Q: What does optB88-vdW give for orthorhombic CdZn4S3Te2 [Imm2, no. 44]?
A: The harmonic mean of the directional hole effective masses is 0.538 m_0.

Q: What does hybrid DFT (HSE06) give for tetragonal MgPb4SSe4 [I4/m, no. 87] (+1% biaxial strain parallel to (001), zero out-of-plane strain)?
A: The harmonic mean of the directional hole effective masses is 0.221 m_0, the energy difference ΔE with respect to the unstrained lattice is 2.128 meV/atom and the mean biaxial stress (tension positive) is 1.245 GPa.

Task: estimate the r2SCAN+rVV10 result for monoclinic Ge4SeTe3 [Pm, no. 6] (under uniaxial strain of -1.6% in the [100] direction).
Answer: harmonic mean of the directional hole effective masses 0.116 m_0, energy difference ΔE with respect to the unstrained lattice 1.062 meV/atom and uniaxial stress (+ tensile, − compressive) -0.741 GPa

Q: What does DFT (r2SCAN) give for SrSnO3 [Imma] (-2% biaxial strain in the (100) plane) (remark: doubtful)?
A: The harmonic mean of the directional hole effective masses is 1.641 m_0.

Task: estimate the DFT (r2SCAN) result for NaLi2IrH6 [P-3m1] (remark: doubtful: two programs disagree under PBEsol).
Answer: harmonic mean of the directional hole effective masses 8.503 m_0

Task: estimate the rVV10 result for triclinic C10H10O4S2 [P-1, no. 2].
Answer: harmonic mean of the directional hole effective masses 1.522 m_0

Task: estimate the TASK result for orthorhombic Li5NBr2 [Immm, no. 71] (remark: doubtful).
Answer: harmonic mean of the directional hole effective masses 4.680 m_0

Q: What does DFT (LDA) give for rhombohedral VS2H [R3m, no. 160] (under uniaxial strain of +2% in the [1-100] direction)?
A: The harmonic mean of the directional hole effective masses is 1.986 m_0.